Formula, Method, "Nb-H distance (new bond, first product) [angstrom]", BO_Mayer(Nb–H) of the new bond in product 1, "q_Nb (Hirshfeld, product 1) [e]"
the gas-phase ligand exchange NbCl5 + BH3 → NbHCl4 + BH2Cl, ωB97X-D3(BJ), 1.70, 0.95, 0.70